Computed values

crystal & case & method & remark & result \\
\hline
reaction ScCp2Cl* → Sc(cyclo[CCHCHCHCH])CpCl* + H* on Al/Sc-terminated Al3Sc(111) precovered with 10.3 H per nm² & 2.03 nm² cell & harmonic transition-state theory on optB88-vdW//rev-vdW-DF2 & the same calculation in rev-vdW-DF2 missed its lab check on clean surfaces' barriers; may be too fast, as any rise to the separated fragments isn't counted & decadic logarithm of the forward rate coefficient in s⁻¹ at 200 °C 0.7; decadic logarithm of the forward rate coefficient in s⁻¹ at 300 °C 2.7; decadic logarithm of the forward rate coefficient in s⁻¹ at 400 °C 4.2 \\
O vacancy with added 2 F near the interface of HfO2/SiO2 on Si(001) (model 2) & 0.0 Å into the Si from interface 1, the upper (001) face of Si against SiO2 & TASK & one site in one model; one charge is only metastable; the same calculation in HSE06 missed its lab check & trap energy E$_T$ − E$_V$ for the +2/0 transition, referenced to the Si valence band -0.38 eV; trap energy E$_T$ − E$_V$ for the +1/0 transition, referenced to the Si valence band -0.84 eV \\